DFT results

| formula | space group | measured | functional | remark | theoretical band gap Eg [eV] |
|---|---|---|---|---|---|
| Zr2Sb2O7 | P42/ncm | - | HSE06 hybrid DFT | - | 2.20 |
| Bi4Te5 | P-3m1 | - | HSE06+D3 | without spin-orbit coupling | 0.06 |
| BOF | Pnma | - | HSE06 hybrid DFT | - | 8.89 |
| CsBi2VO6 | Cc | - | G0W0 with spin-orbit coupling | - | 4.47 |
| CaCo2AlSi2 | Cmcm | - | r2SCAN meta-GGA | - | 0.00 |
| ZnInHfN3 | R3m | - | r2SCAN meta-GGA | - | 1.62 |
| BaZr(BO3)2 | P2_1/m | - | HSE06 hybrid DFT | - | 5.10 |
| Mg3Al3N5 | R3m | - | GW (G0W0@r²SCAN) | - | 3.37 |
| LaCu2Au4 | Cmcm | - | r2SCAN meta-GGA | - | 0.00 |
| Zr2ZnN | Cmcm | - | r2SCAN meta-GGA | - | 0.00 |
| ZnGa2Se4 | P21/m | ZnGa2Se4 (phase not stated): band gap = 2.2 eV (298 K, approximate; structure uncertain) | HSE06 hybrid DFT | - | 1.80 |
| Sr3ScInSb4 | P-4m2 | - | r2SCAN meta-GGA | - | 0.00 |
| Ga3SbTe3 | R3m | - | G0W0 with spin-orbit coupling | - | 0.86 |
| GdY3RuI5 | P4_2/nnm | - | HSE06 hybrid DFT | - | 0.54 |
| ordered InAs0.875P0.125 | F-43m | - | DD-r²SCANH with spin-orbit coupling | - | 0.46 |
| Y4InN5 | R-3m | - | r2SCAN meta-GGA | - | 0.94 |